Simulation summary

harmonic transition-state theory on optB88-vdW//rev-vdW-DF2 predicts that the dissociation of adsorbed CH3CH(CH3)NC(CH3)O into adsorbed CH3CH(CH2)NC(CH3)O and H on Co(0001) (remark: the same calculation in rev-vdW-DF2 missed its lab check on barriers) has a 200 °C forward rate constant, log10(k/s⁻¹) of 4.8, a 300 °C forward rate constant, log10(k/s⁻¹) of 6.1, a 400 °C forward rate constant, log10(k/s⁻¹) of 7.1 and a log10 of the backward rate constant in site⁻¹ s⁻¹ at 300 °C and unit coverages of 6.9.
harmonic transition-state theory on optB88-vdW//rev-vdW-DF2 predicts that the surface reaction PtCl(CO)(a) → PtCl(a) + CO(a) over Si-terminated PtSi(011) (axes b < a < c) (remark: the same calculation in rev-vdW-DF2 missed its lab check on barriers) has a 200 °C forward rate constant, log10(k/s⁻¹) of -0.7, a 300 °C forward rate constant, log10(k/s⁻¹) of 1.6, a 400 °C forward rate constant, log10(k/s⁻¹) of 3.3 and a log10 of the backward rate constant in site⁻¹ s⁻¹ at 300 °C and unit coverages of 9.9.
harmonic transition-state theory on RPBE//rev-vdW-DF2 gives the reaction NH* + O* → OH* + N* on Al-terminated γ-TiAl(110) a log10(k_f/s⁻¹) at 200 °C, per site at unit coverages of 1.4, a log10(k_f/s⁻¹) at 300 °C, per site at unit coverages of 3.4, a log10(k_f/s⁻¹) at 400 °C, per site at unit coverages of 4.8 and a log10 of the backward rate constant in site⁻¹ s⁻¹ at 300 °C and unit coverages of 6.9.
harmonic transition-state theory on optB88-vdW//rev-vdW-DF2 gives the reaction Mo(N(CH3)2)* → Mo* + N(CH3)2* on Si-terminated tetragonal MoSi2(112) (remark: the same calculation in rev-vdW-DF2 missed its lab check on barriers; the saddle has no imaginary mode on a rigid slab; the barrier may be too low, as DFT didn't follow the whole path) a 200 °C forward rate constant, log10(k/s⁻¹) of 2.6, a 300 °C forward rate constant, log10(k/s⁻¹) of 4.4, a 400 °C forward rate constant, log10(k/s⁻¹) of 5.6 and a log10 of the backward rate constant in site⁻¹ s⁻¹ at 300 °C and unit coverages of 5.7.
harmonic transition-state theory on rev-vdW-DF2 gives the surface step CNC(CH3)NC* + O* → CNC(CH2)NC* + OH* on the (0001) face of ruthenium (remark: this method missed its lab check on barriers) a log10(k_f/s⁻¹) at 200 °C, per site at unit coverages of -2.2, a log10(k_f/s⁻¹) at 300 °C, per site at unit coverages of 0.2, a log10(k_f/s⁻¹) at 400 °C, per site at unit coverages of 1.9 and a log10 of the backward rate constant in site⁻¹ s⁻¹ at 300 °C and unit coverages of 8.0.
harmonic transition-state theory on optB88-vdW//rev-vdW-DF2 predicts that the dissociation of adsorbed HCO into adsorbed CH and O on Cu(111) (remark: the same calculation in rev-vdW-DF2 missed its lab check on barriers) has a 200 °C forward rate constant, log10(k/s⁻¹) of -3.9, a 300 °C forward rate constant, log10(k/s⁻¹) of -1.1, a 400 °C forward rate constant, log10(k/s⁻¹) of 0.8 and a log10 of the backward rate constant in site⁻¹ s⁻¹ at 300 °C and unit coverages of 5.3.
harmonic transition-state theory on optB88-vdW//rev-vdW-DF2 predicts that C–H bond scission in adsorbed ethylcyclopentadienyl to give cyclo[C(CHCH3)CHCHCHCH]* + H* on Rh(111) (remark: the same calculation in rev-vdW-DF2 missed its lab check on barriers) has a 200 °C forward rate constant, log10(k/s⁻¹) of 9.4, a 300 °C forward rate constant, log10(k/s⁻¹) of 10.1, a 400 °C forward rate constant, log10(k/s⁻¹) of 10.5 and a log10 of the backward rate constant in site⁻¹ s⁻¹ at 300 °C and unit coverages of 6.0.
harmonic transition-state theory on rev-vdW-DF2 gives the reaction CHNH2* → NH2* + CH* on Si-terminated tetragonal WSi2(112) (remark: this method missed its lab check on barriers; the surface itself rearranges) a 200 °C forward rate constant, log10(k/s⁻¹) of 6.5, a 300 °C forward rate constant, log10(k/s⁻¹) of 7.6, a 400 °C forward rate constant, log10(k/s⁻¹) of 8.4 and a log10 of the backward rate constant in site⁻¹ s⁻¹ at 300 °C and unit coverages of -6.0.